Calculated properties

1. Y3GaO6 (space group No. 36): the RPA on formation and cohesion (on PBEsol's orbitals) E_f (RPA) -3.45 eV/atom, atomisation energy per atom within the random phase approximation (RPA) 6.36 eV/atom
2. ScZrPt2 (space group No. 38): the RPA on formation and cohesion (on PBEsol's orbitals) (remark: from hcp Zr) E_f (RPA) -1.17 eV/atom